Calculated properties

With DFT-PBEsol, we obtain for neutral K on the Rb site in Li$_{2}$KRbSe$_{2}$ in No. 99 (supercell size: 48 atoms, reference: pure elements) a formation enthalpy of -0.07 eV. With DFT-r2SCAN, we obtain for the neutral V<sub>C</sub> defect (site 3 of 4) in Hf<sub>5</sub>TiC<sub>6</sub> in P4/mmm (48-atom supercell, referenced to the pure elements) a formation enthalpy of 1.05 eV. Calculations on the neutral V<sub>O</sub> defect in tetragonal ZrOS (24-atom supercell, referenced to the pure elements) with DFT-PBEsol yield a formation enthalpy of 4.47 eV. With DFT-r2SCAN, we obtain for a neutral O vacancy (5-fold site) in Li3BiO4 in P2/c (32-atom cell, from the pure elements) a formation enthalpy of 2.40 eV. Calculations on the neutral V<sub>K</sub> defect in KLa<sub>2</sub>TaO<sub>6</sub> in C2/m (40-atom supercell, referenced to the pure elements) with r2SCAN+D3(BJ) (remark: doubtful: it includes the strain energy of another functional's geometry) yield a formation enthalpy of 4.55 eV. Calculations on a neutral In vacancy (site 1 of 2) in YScIn2N4 in P2/m (32-atom cell, from the pure elements) with r2SCAN+D3(BJ) (remark: doubtful: it includes the strain energy of another functional's geometry) yield a formation enthalpy of 6.04 eV. Calculations on the neutral V<sub>Se</sub> defect in MgPb<sub>3</sub>S<sub>3</sub>Se in R3m (32-atom supercell, referenced to the pure elements) with DFT-HSE06 (remark: doubtful: it includes the strain energy of another functional's geometry) yield a formation enthalpy of 2.25 eV. Calculations on the neutral V<sub>Ni</sub> defect (site 2 of 2) in Ti<sub>6</sub>Ni<sub>7</sub>Al<sub>16</sub> in Fm-3m (29-atom supercell, referenced to the pure elements) with PET-OMat-S (machine-learned potential) yield a formation enthalpy of 2.51 eV. With DFT (LDA), we obtain for the neutral S<sub>Ge</sub> defect (site 4 of 8) in Ge<sub>8</sub>SSe<sub>3</sub>Te<sub>4</sub> in Pm (32-atom supercell, referenced to the pure elements) (remark: doubtful: it includes the strain energy of another functional's geometry) a formation enthalpy of 0.87 eV. Calculations on the neutral V<sub>Sn</sub> defect in SnSi<sub>6</sub> in C2/m (supercell of 42 atoms, under tin-rich conditions) with DFT-HSE06 (remark: doubtful: it includes the strain energy of another functional's geometry) yield a formation enthalpy of 3.33 eV. Calculations on a neutral Mn-on-Li antisite in LiMnAs in P4/nmm (24-atom cell, from the pure elements) with DFT-PBEsol yield a formation enthalpy of 1.80 eV. With r2SCAN+D4, we obtain for a neutral Ag vacancy (site 1 of 6) in Ag6Al5 in Cm (33-atom cell, Al-rich) (remark: doubtful: it includes the strain energy of another functional's geometry) a formation enthalpy of 0.68 eV. Calculations on the neutral Au<sub>i</sub> defect in La<sub>3</sub>Au<sub>3</sub>Zn<sub>8</sub> in P-1 (28-atom supercell, referenced to the pure elements) with DFT-HSE06 (remark: doubtful: it includes the strain energy of another functional's geometry) yield a formation enthalpy of 0.98 eV. With DFT-HSE06, we obtain for a neutral O vacancy (next to 4 Cd) in CdZnO2 in P-4m2 (32-atom cell, from the pure elements) (remark: doubtful: it includes the strain energy of another functional's geometry) a formation enthalpy of 2.32 eV. Calculations on the neutral Y<sub>i</sub> defect in YNbSn in P4/nmm (24-atom supercell, referenced to the pure elements) with optB88-vdW (remark: doubtful: it includes the strain energy of another functional's geometry) yield a formation enthalpy of 3.63 eV. With SevenNet-0 (machine-learned potential), we obtain for the neutral O<sub>i</sub> defect in Sr<sub>3</sub>Zn<sub>11</sub> in C2/m (supercell of 28 atoms, under strontium-rich conditions) a formation enthalpy of -3.36 eV. With optPBE-vdW, we obtain for the neutral V<sub>In</sub> defect (site 1 of 5) in In<sub>5</sub>GaAs<sub>4</sub>Sb<sub>2</sub> in Pmm2 (24-atom supercell, referenced to the pure elements) (remark: doubtful: it includes the strain energy of another functional's geometry) a formation enthalpy of 2.82 eV. Calculations on a neutral Te vacancy (site 4 of 4) in Hf2NbSe2Te4 in P3m1 (36-atom cell, from the pure elements) with optB88-vdW (remark: doubtful: it includes the strain energy of another functional's geometry) yield a formation enthalpy of 3.00 eV. Calculations on the neutral Y<sub>i</sub> defect in YScCSe in P6<sub>3</sub>mc (32-atom supercell, referenced to the pure elements) with DFT (LDA) (remark: doubtful: it includes the strain energy of another functional's geometry) yield a formation enthalpy of 3.40 eV. Calculations on a neutral Ti-on-Ga antisite in HfTiZnGa in I-4m2 (32-atom cell, from the pure elements) with AM05 (remark: doubtful: it includes the strain energy of another functional's geometry) yield a formation enthalpy of 1.43 eV. Calculations on the neutral Cu<sub>Al</sub> defect (next to 6 Al, 4 Cu and 2 Pt) in Pt<sub>3</sub>Cu<sub>2</sub>Al<sub>3</sub> in P4mm (32-atom supercell, referenced to the pure elements) with MACE-MPA-0 (machine-learned potential) yield a formation enthalpy of 0.40 eV. With r2SCAN+D3(BJ)-ATM, we obtain for the neutral He<sub>i</sub> defect in CdAl<sub>2</sub>Te<sub>4</sub> in P-42m (28-atom supercell, referenced to the pure elements) a formation enthalpy of 0.48 eV. Calculations on the neutral C<sub>i</sub> defect in Sc<sub>2</sub>ZrGa<sub>9</sub> in P4/mmm (48-atom supercell, referenced to the pure elements) with PET-OMat-S (machine-learned potential) yield a formation enthalpy of 1.92 eV. With DFT-r2SCAN, we obtain for a neutral H interstitial in Zr3AuC in Cmcm (30-atom cell, from the pure elements) a formation enthalpy of -0.87 eV.